Calculated properties

indium-doped HfO2 in the polar Pca2_1 phase, In on 12.5% of cation sites with compensating V_O on 3.12% of O sites, cell and ions relaxed to zero stress, single Hf28In4O62 SQS cell, single-domain state, 1 along the long axis, 3 along P measured from the fluorite phase / r2SCAN+rVV10 (remark: not checked against measurements) / piezoelectric tensor component d33: -1.9 pm/V / piezoelectric tensor component d31: -2.6 pm/V / piezoelectric tensor component d32: -1.3 pm/V / piezoelectric tensor component d15: -1.6 pm/V / piezoelectric tensor component d24: 7.0 pm/V / substrate-clamped piezoelectric response d33,f along c: -3.12 pm/V
wz-GaN:Zn,Nb with 8.33% Zn and 4.17% Nb as percentages of all cation sites, zero external stress, random alloy modelled by one Ga42Zn4Nb2N48 SQS, no domain walls / PBEsol (remark: the same calculation in r2SCAN+rVV10 missed its lab check) / piezoelectric tensor component d33: 3.3 pm/V / piezoelectric tensor component d31: -1.7 pm/V / piezoelectric tensor component d15: -3.2 pm/V / substrate-clamped piezoelectric response d33,f along c: 2.40 pm/V
wurtzite GaN containing 16.7 at.% dysprosium relative to total cations, zero external stress, random alloy modelled by one Ga40Dy8N48 SQS, no domain walls / LDA (remark: the same calculation in r2SCAN+rVV10 missed its lab check) / piezoelectric tensor component d33: 7.3 pm/V / piezoelectric tensor component d31: -3.4 pm/V / piezoelectric tensor component d15: -4.6 pm/V / substrate-clamped piezoelectric response d33,f along c: 4.56 pm/V
polar orthorhombic (Pca21) Hf0.5Zr0.5O2 with Mg on 3.12% of the cation sites and W on 3.12% of the cation sites, stress-free, one quasi-random Hf15Zr15MgWO64 cell, single domain, axis 1 the long one and 3 along the polarization as counted from fluorite / r2SCAN+rVV10 (remark: not checked against measurements) / piezoelectric tensor component d33: -2.4 pm/V / piezoelectric tensor component d31: -4.1 pm/V / piezoelectric tensor component d32: -2.2 pm/V / piezoelectric tensor component d15: -3.6 pm/V / piezoelectric tensor component d24: 7.4 pm/V / substrate-clamped piezoelectric response d33,f along c: -4.22 pm/V
wz-AlN:Li,Si with 8.33% Li and 16.7% Si as percentages of all cation sites, zero external stress, random alloy modelled by one Al36Si8Li4N48 SQS, no domain walls / LDA (remark: the same calculation in r2SCAN+rVV10 missed its lab check) / piezoelectric tensor component d33: 5.7 pm/V / piezoelectric tensor component d31: -2.3 pm/V / piezoelectric tensor component d15: -3.1 pm/V / substrate-clamped piezoelectric response d33,f along c: 4.32 pm/V
Si-doped wurtzite Al0.67Sc0.33N with Si on 12.5% of cation sites and charge-compensating vacancies on 4.17% of cation sites, zero external stress, random alloy modelled by one Al24Sc16Si6N48 SQS, no domain walls / HSE06 (remark: the same calculation in r2SCAN+rVV10 missed its lab check) / piezoelectric tensor component d33: 15.4 pm/V / piezoelectric tensor component d31: -5.3 pm/V / piezoelectric tensor component d15: -2.7 pm/V / substrate-clamped piezoelectric response d33,f along c: 9.77 pm/V
wz-AlN:Mg,Zr with 25% Mg and 25% Zr as percentages of all cation sites, zero external stress, random alloy modelled by one Al24Mg12Zr12N48 SQS, no domain walls / PBEsol (remark: the same calculation in r2SCAN+rVV10 missed its lab check) / piezoelectric tensor component d33: 65.0 pm/V / piezoelectric tensor component d31: -22.8 pm/V / piezoelectric tensor component d15: -2.9 pm/V / substrate-clamped piezoelectric response d33,f along c: 24.65 pm/V
wurtzite GaN with Be on 2.08% of the cation sites and O on 2.08% of the anion sites, stress-free, one quasi-random Ga47BeN47O cell, single domain / HSE06 (remark: the same calculation in r2SCAN+rVV10 missed its lab check) / piezoelectric tensor component d33: 2.6 pm/V / piezoelectric tensor component d31: -1.3 pm/V / piezoelectric tensor component d15: -2.7 pm/V / substrate-clamped piezoelectric response d33,f along c: 2.00 pm/V
polar orthorhombic (Pca21) Hf0.5Zr0.5O2 with La on 6.25% of the cation sites and Ta on 6.25% of the cation sites, stress-free, one quasi-random Hf14Zr14La2Ta2O64 cell, single domain, axis 1 the long one and 3 along the polarization as counted from fluorite / LDA (remark: not checked against measurements) / piezoelectric tensor component d33: -3.8 pm/V / piezoelectric tensor component d31: -1.5 pm/V / piezoelectric tensor component d32: -1.7 pm/V / piezoelectric tensor component d15: -1.9 pm/V / piezoelectric tensor component d24: 9.2 pm/V / substrate-clamped piezoelectric response d33,f along c: -5.01 pm/V
polar orthorhombic (Pca21) ZrO2 with Gd on 12.5% of the cation sites, Ti on 6.25% of the cation sites and compensating vacancies on 3.12% of the O sites, stress-free, one quasi-random Zr26Gd4Ti2O62 cell, single domain, axis 1 the long one and 3 along the polarization as counted from fluorite / r²SCAN (remark: not checked against measurements; the polar phase is strongly distorted) / piezoelectric tensor component d33: -0.8 pm/V / piezoelectric tensor component d31: -1.6 pm/V / piezoelectric tensor component d32: -0.8 pm/V / piezoelectric tensor component d15: 0.3 pm/V / piezoelectric tensor component d24: 11.4 pm/V / substrate-clamped piezoelectric response d33,f along c: -1.54 pm/V
strontium-doped Hf0.75Zr0.25O2 in the polar Pca2_1 phase, Sr on 6.25% of cation sites with compensating V_O on 3.12% of O sites, cell and ions relaxed to zero stress, single Hf23Zr7Sr2O62 SQS cell, single-domain state, 1 along the long axis, 3 along P measured from the fluorite phase / HSE06 (remark: not checked against measurements) / piezoelectric tensor component d33: -1.6 pm/V / piezoelectric tensor component d31: -2.8 pm/V / piezoelectric tensor component d32: -3.1 pm/V / piezoelectric tensor component d15: -5.7 pm/V / piezoelectric tensor component d24: 4.6 pm/V / substrate-clamped piezoelectric response d33,f along c: -3.37 pm/V
wurtzite ZnO containing 25 at.% magnesium relative to total cations, zero external stress, random alloy modelled by one Zn36Mg12O48 SQS, no domain walls / LDA (remark: the same calculation in r2SCAN+rVV10 missed its lab check) / piezoelectric tensor component d33: 13.7 pm/V / piezoelectric tensor component d31: -6.6 pm/V / piezoelectric tensor component d15: -12.5 pm/V / substrate-clamped piezoelectric response d33,f along c: 6.53 pm/V
wurtzite Al0.67Sc0.33N with Hf on 12.5% of the cation sites and compensating vacancies on 4.17% of the cation sites, stress-free, one quasi-random Al24Sc16Hf6N48 cell, single domain / LDA (remark: the same calculation in r2SCAN+rVV10 missed its lab check; functionals disagree widely) / piezoelectric tensor component d33: 99.9 pm/V / substrate-clamped piezoelectric response d33,f along c: 31.26 pm/V
polar orthorhombic (Pca21) Hf0.5Zr0.5O2 with Si on 3.12% of the cation sites and uncompensated vacancies on 3.12% of the O sites, stress-free, one quasi-random Zr16Hf15SiO62 cell, single domain, axis 1 the long one and 3 along the polarization as counted from fluorite / r2SCAN+rVV10 (remark: not checked against measurements) / piezoelectric tensor component d33: -1.7 pm/V / piezoelectric tensor component d31: -2.6 pm/V / piezoelectric tensor component d32: -3.3 pm/V / piezoelectric tensor component d15: -2.2 pm/V / piezoelectric tensor component d24: 7.0 pm/V / substrate-clamped piezoelectric response d33,f along c: -3.46 pm/V
polar orthorhombic (Pca21) ZrO2 with La on 6.25% of the cation sites and Ta on 6.25% of the cation sites, cell and ions relaxed to zero stress, single Zr28La2Ta2O64 SQS cell, single-domain state, 1 along the long axis, 3 along P measured from the fluorite phase / HSE06 (remark: not checked against measurements) / piezoelectric tensor component d33: -2.1 pm/V / piezoelectric tensor component d31: -6.4 pm/V / piezoelectric tensor component d32: -1.9 pm/V / piezoelectric tensor component d15: -4.9 pm/V / piezoelectric tensor component d24: 8.0 pm/V / substrate-clamped piezoelectric response d33,f along c: -4.30 pm/V
wz-AlN:B,La with 8.33% B and 8.33% La as percentages of all cation sites, zero external stress, random alloy modelled by one Al40B4La4N48 SQS, no domain walls / r2SCAN+rVV10 (remark: this method missed its lab check) / piezoelectric tensor component d33: 7.5 pm/V / piezoelectric tensor component d31: -3.2 pm/V / piezoelectric tensor component d15: -4.8 pm/V / substrate-clamped piezoelectric response d33,f along c: 5.17 pm/V
polar orthorhombic (Pca21) HfO2 with Si on 6.25% of the cation sites, stress-free, one quasi-random Hf30Si2O64 cell, single domain, axis 1 the long one and 3 along the polarization as counted from fluorite / r²SCAN (remark: not checked against measurements; uncertain, as one strain is very soft) / piezoelectric tensor component d33: -4.0 pm/V / piezoelectric tensor component d31: -11.2 pm/V / piezoelectric tensor component d32: 0.6 pm/V / piezoelectric tensor component d15: -22.2 pm/V / piezoelectric tensor component d24: 7.3 pm/V
wz-GaN:Be,Zr with 16.7% Be and 16.7% Zr as percentages of all cation sites, zero external stress, random alloy modelled by one Ga32Be8Zr8N48 SQS, no domain walls / r²SCAN (remark: the same calculation in r2SCAN+rVV10 missed its lab check) / piezoelectric tensor component d33: 9.9 pm/V / piezoelectric tensor component d31: -3.8 pm/V / piezoelectric tensor component d15: -1.9 pm/V / substrate-clamped piezoelectric response d33,f along c: 6.66 pm/V
wurtzite Al0.67Sc0.33N with substitutional Zn on 12.5% of cations, charge-compensated by N vacancies on 4.17% of the N sublattice, zero external stress, random alloy modelled by one Al26Sc16Zn6N46 SQS, no domain walls / PBEsol (remark: the same calculation in r2SCAN+rVV10 missed its lab check) / piezoelectric tensor component d33: 32.9 pm/V / piezoelectric tensor component d31: -11.5 pm/V / piezoelectric tensor component d15: -2.8 pm/V / substrate-clamped piezoelectric response d33,f along c: 16.31 pm/V
polar orthorhombic (Pca21) ZrO2 with Sc on 12.5% of the cation sites and compensating vacancies on 3.12% of the O sites, stress-free, one quasi-random Zr28Sc4O62 cell, single domain, axis 1 the long one and 3 along the polarization as counted from fluorite / PBEsol (remark: not checked against measurements; functionals disagree widely) / piezoelectric tensor component d33: 0.0 pm/V / substrate-clamped piezoelectric response d33,f along c: -0.16 pm/V
In-doped wurtzite ZnO with In on 4.17% of cation sites and charge-compensating vacancies on 2.08% of cation sites, zero external stress, random alloy modelled by one Zn45In2O48 SQS, no domain walls / PBEsol (remark: the same calculation in r2SCAN+rVV10 missed its lab check; the gap is narrow, which makes responses unsure) / piezoelectric tensor component d33: 20.4 pm/V / piezoelectric tensor component d31: -8.3 pm/V / piezoelectric tensor component d15: -14.0 pm/V / substrate-clamped piezoelectric response d33,f along c: 10.87 pm/V
indium-doped Hf0.5Zr0.5O2 in the polar Pca2_1 phase, In on 12.5% of cation sites with compensating V_O on 3.12% of O sites, cell and ions relaxed to zero stress, single Hf14Zr14In4O62 SQS cell, single-domain state, 1 along the long axis, 3 along P measured from the fluorite phase / r²SCAN (remark: not checked against measurements; functionals disagree widely) / piezoelectric tensor component d33: 0.0 pm/V / substrate-clamped piezoelectric response d33,f along c: -1.54 pm/V
wurtzite AlN with Be on 8.33% of the cation sites and Zr on 8.33% of the cation sites, stress-free, one quasi-random Al40Be4Zr4N48 cell, single domain / r2SCAN+rVV10 (remark: this method missed its lab check) / piezoelectric tensor component d33: 8.7 pm/V / piezoelectric tensor component d31: -3.4 pm/V / piezoelectric tensor component d15: -2.7 pm/V / substrate-clamped piezoelectric response d33,f along c: 6.10 pm/V
GaN:As (wurtzite, 8.33% of anion sites substituted), Ga48N44As4 supercell, zero stress, monodomain / r²SCAN (remark: the same calculation in r2SCAN+rVV10 missed its lab check) / piezoelectric tensor component d33: 2.5 pm/V / piezoelectric tensor component d31: -1.2 pm/V / piezoelectric tensor component d15: -2.5 pm/V / substrate-clamped piezoelectric response d33,f along c: 1.91 pm/V